DFT results

* aqueous reaction H2O + [SiF3(OB(OH)3)]⁻ → [B(OH)4]⁻ + SiF3(OH), 1 M undissociated species in pure water, implicit solvent only: ωB97M-V/C-PCM//B3LYP-D4 (remark: checked against only a few measurements) Gibbs energy of reaction at 25 °C 36.8 kJ/mol
* the aqueous reaction SiF2(NH2)2 + H3PO4 → NH3 + SiF2(NH2)(OP(O)(OH)2), undissociated molecules at 1 mol/L in pure water, no explicit solvent: LC-ωPBE-D3(BJ)/SMD//B3LYP-D4 (remark: checked against only a few measurements) Gibbs energy of reaction at 25 °C -22.9 kJ/mol
* reaction H2O2 + S(GeH3)(GeH2OH) → H2O + S(GeH3)(OGeH2OH) in aqueous solution, 1 M undissociated species in pure water, implicit solvent only: PBE0-D3(BJ)/SMD//B3LYP-D4 (remark: checked against only a few measurements) Gibbs energy of reaction at 25 °C -164.3 kJ/mol
* reaction between H2O2 and Y(OH)2(OY(OH)2(H2O))(H2O) in water yielding Y(OH)2(OOH)(H2O) and Y(OH)3(H2O), 1 M undissociated species in pure water, implicit solvent only: LC-ωPBE-D3(BJ)/SMD//B3LYP-D4 (remark: checked against only a few measurements) Gibbs energy of reaction at 25 °C 34.1 kJ/mol
* reaction between HF and Y(OH)2(OHf(OH)3)(H2O) in water yielding HfF(OH)3 and Y(OH)3(H2O), 1 M undissociated species in pure water, implicit solvent only: ωB97M-V/C-PCM//B3LYP-D4 (remark: checked against only a few measurements) Gibbs energy of reaction at 25 °C -32.1 kJ/mol
* aqueous reaction H2O2 + H16OSi10 (SMILES O[Si]12[SiH2][SiH]3[SiH2][SiH]([SiH2][SiH]([SiH2]3)[SiH2]1)[SiH2]2) → H2O + H16O2Si10 (SMILES O[Si]12O[SiH2][SiH]3[SiH2][SiH]([SiH2][SiH]([SiH2]3)[SiH2]1)[SiH2]2), 1 M undissociated species in pure water, implicit solvent only: PBE0-D3(BJ)/SMD//B3LYP-D4 (remark: checked against only a few measurements) Gibbs energy of reaction at 25 °C -472.6 kJ/mol
* the aqueous reaction H2O + [Si(OH)3(OGa(OH)3)]⁻ → Si(OH)4 + [Ga(OH)4]⁻, undissociated molecules at 1 mol/L in pure water, no explicit solvent: ωB97M-V/SMD//B3LYP-D4 (remark: checked against only a few measurements) Gibbs energy of reaction at 25 °C 18.5 kJ/mol, electronic energy of reaction 43.8 kJ/mol
* aqueous HBr + Ge(OH)3(OGe(OH)3) reaction that gives GeBr(OH)3 + Ge(OH)4, 1 M undissociated species in pure water, implicit solvent only: ωB97M-V/C-PCM//B3LYP-D4 (remark: checked against only a few measurements) Gibbs energy of reaction at 25 °C -29.7 kJ/mol
* reaction H2O + GeF(GeH3)3 → GeH4 + GeF(OH)(GeH3)2 in aqueous solution, 1 M undissociated species in pure water, implicit solvent only: ωB97M-V/SMD//B3LYP-D4 (remark: checked against only a few measurements) Gibbs energy of reaction at 25 °C -13.1 kJ/mol, electronic energy of reaction 5.3 kJ/mol
* the aqueous reaction H2O2 + Ge(OH)(GeH3)2(SiH3) → H2O + Ge(OH)(GeH3)2(OSiH3), undissociated molecules at 1 mol/L in pure water, no explicit solvent: LC-ωPBE-D3(BJ)/SMD//B3LYP-D4 (remark: checked against only a few measurements) Gibbs energy of reaction at 25 °C -436.9 kJ/mol
* reaction SiF2(SiH3)2 + S(O)2(OH)(OOH) → SiF2(SiH3)(OSiH3) + H2SO4 in aqueous solution, 1 M undissociated species in pure water, implicit solvent only: ωB97M-V/C-PCM//B3LYP-D4 (remark: checked against only a few measurements) Gibbs energy of reaction at 25 °C -573.6 kJ/mol
* solution-phase reaction SiF(NH2)3 + H3PO4 → NH3 + SiF(NH2)2(OP(O)(OH)2) with water as the solvent, 1 M undissociated species in pure water, implicit solvent only: DLPNO-CCSD(T)/CBS//B3LYP-D4 plus ωB97M-V/SMD solvation (remark: checked against only a few measurements) Gibbs energy of reaction at 25 °C -50.5 kJ/mol
* reaction H2O + GeH(GeH3)2(SiH3) → H2 + Ge(OH)(GeH3)2(SiH3) in aqueous solution, 1 M undissociated species in pure water, implicit solvent only: r2SCAN-D4/SMD//B3LYP-D4 (remark: checked against only a few measurements) Gibbs energy of reaction at 25 °C 6.2 kJ/mol
* reaction HF + SiF(OH)3 → H2O + SiF2(OH)2 in aqueous solution, 1 M undissociated species in pure water, implicit solvent only: ωB97M-V/SMD//B3LYP-D4 (remark: checked against only a few measurements; the continuum hydrates HF too weakly) Gibbs energy of reaction at 25 °C -28.8 kJ/mol, electronic energy of reaction -37.9 kJ/mol
* aqueous reaction Si(NH2)3(N(SiH3)2) + H2SO4 → Si(NH2)3(OS(O)2(OH)) + SiH3(NHSiH3), 1 M undissociated species in pure water, implicit solvent only: r2SCAN-D4/SMD//B3LYP-D4 (remark: checked against only a few measurements) Gibbs energy of reaction at 25 °C -122.5 kJ/mol
* the aqueous reaction CH3COOH + Si(CH3)3(OSi(OH)3) → Si(CH3)3(OC(O)(CH3)) + Si(OH)4, undissociated molecules at 1 mol/L in pure water, no explicit solvent: LC-ωPBE-D3(BJ)/SMD//B3LYP-D4 (remark: checked against only a few measurements) Gibbs energy of reaction at 25 °C 19.0 kJ/mol
* reaction between HCl and Al(OH)2(OAlF2(H2O))(H2O) in water yielding AlF2Cl(H2O) and Al(OH)3(H2O), 1 M undissociated species in pure water, implicit solvent only: PBE0-D3(BJ)/SMD//B3LYP-D4 (remark: checked against only a few measurements) Gibbs energy of reaction at 25 °C 8.2 kJ/mol
* reaction H2SO4 + W(O)2(OH)(OW(O)2(OH)) → W(O)2(OH)(OS(O)2(OH)) + W(O)2(OH)2 in aqueous solution, 1 M undissociated species in pure water, implicit solvent only: ωB97M-V/C-PCM//B3LYP-D4 (remark: checked against only a few measurements) Gibbs energy of reaction at 25 °C 28.4 kJ/mol
* the aqueous reaction HCl + Si(OH)3(N(SiH3)2) → SiCl(OH)3 + SiH3(NHSiH3), undissociated molecules at 1 mol/L in pure water, no explicit solvent: r2SCAN-D4/SMD//B3LYP-D4 (remark: checked against only a few measurements) Gibbs energy of reaction at 25 °C -33.7 kJ/mol
* reaction HF + GeCl2(OH)(OGeH3) → GeH3(OH) + GeFCl2(OH) in aqueous solution, 1 M undissociated species in pure water, implicit solvent only: ωB97M-V/SMD//B3LYP-D4 (remark: checked against only a few measurements; the continuum hydrates HF too weakly) Gibbs energy of reaction at 25 °C -10.1 kJ/mol, electronic energy of reaction -1.4 kJ/mol
* the aqueous reaction HF + Ga(OH)2(SbH2)(H2O) → GaF(OH)2(H2O) + SbH3, undissociated molecules at 1 mol/L in pure water, no explicit solvent: LC-ωPBE-D3(BJ)/SMD//B3LYP-D4 (remark: checked against only a few measurements; the continuum hydrates HF too weakly) Gibbs energy of reaction at 25 °C -42.5 kJ/mol
* reaction CH3C(O)OOH + GeHF3 → CH3COOH + GeF3(OH) in aqueous solution, 1 M undissociated species in pure water, implicit solvent only: ωB97M-V/C-PCM//B3LYP-D4 (remark: checked against only a few measurements) Gibbs energy of reaction at 25 °C -351.8 kJ/mol
* aqueous HF + Si(OH)3(NHSi(OH)3) reaction that gives Si(OH)3(NH2) + SiF(OH)3, 1 M undissociated species in pure water, implicit solvent only: DLPNO-CCSD(T)/CBS//B3LYP-D4 plus ωB97M-V/SMD solvation (remark: checked against only a few measurements; the continuum hydrates HF too weakly) Gibbs energy of reaction at 25 °C -75.3 kJ/mol
* reaction HF + SiF(OH)2(NHSiH3) → SiH3(NH2) + SiF2(OH)2 in aqueous solution, 1 M undissociated species in pure water, implicit solvent only: r2SCAN-D4/SMD//B3LYP-D4 (remark: checked against only a few measurements; the continuum hydrates HF too weakly) Gibbs energy of reaction at 25 °C -70.2 kJ/mol